First-principles data

TiVAu [P4/nmm]
functional: r2SCAN meta-GGA
colour CIELAB (L*): 78
colour CIELAB (a*): 0.00
colour CIELAB (b*): -3
colour CIELAB (C*): 3

BaAg6Zn2 [P4/mmm, tetragonal]
functional: r2SCAN meta-GGA
permittivity at 633 nm (ε1): -19
permittivity at 633 nm (ε2): 10

Zr6Rh2N [C2/m, monoclinic]
functional: r2SCAN meta-GGA
mean Bader charge (Zr): 1.10 e
mean Bader charge (Rh): -2.30 e
mean Bader charge (N): -1.98 e

Na2B2S7 [C2/c, monoclinic]
functional: r2SCAN shifted to the HSE06 gap
refractive index at 589 nm (along b): 2.10
refractive index at 589 nm (at 15° from c): 2.11
refractive index at 589 nm (at 46° from a): 2.46

Cr5Fe3 [Cmmm, orthorhombic]
functional: r2SCAN meta-GGA
volume: 12.6 Å³ per atom

Ru2CuZn9 [P4/mmm, tetragonal]
functional: r2SCAN meta-GGA
states at the Fermi level per eV per atom of its element (Ru 4d): 1.23
states at the Fermi level per eV per atom of its element (Cu 3d): 0.058
states at the Fermi level per eV per atom of its element (Zn 3d): 0.009

Ca2RhIrGe2 [Ibam, orthorhombic]
functional: r2SCAN meta-GGA
energy of formation: -0.78 eV per atom

K3Au3Bi2 [R-3m, rhombohedral]
functional: r2SCAN shifted to the HSE06 gap + spin-orbit coupling
refractive index at 589 nm (across c): 4.52
refractive index at 589 nm (along c): 4.48